Simulation summary

PBE0-D3(BJ)//ωB97X-D3(BJ) predicts that the gas-phase ion-pair formation e⁻ + SbCl2(OEt) → SbCl2⁻ + OEt⁺ (rearranged) + e⁻ (remark: not checked against measurements; a ground state's spin is unsure) has an Eth (thermochemical, 0 K) of 7.54 eV.